NiS [P42/mnm] by r2SCAN → Ni 3d partial density of states at the Fermi level per eV per Ni atom 0.79, S 3p partial density of states at the Fermi level per eV per S atom 0.46
Co2GaGe2 [P-3m1] by r2SCAN → Co 3d partial density of states at the Fermi level per eV per Co atom 0.51, Ga 4s partial density of states at the Fermi level per eV per Ga atom 0.020, Ga 4p partial density of states at the Fermi level per eV per Ga atom 0.11, Ge 4s partial density of states at the Fermi level per eV per Ge atom 0.024, Ge 4p partial density of states at the Fermi level per eV per Ge atom 0.10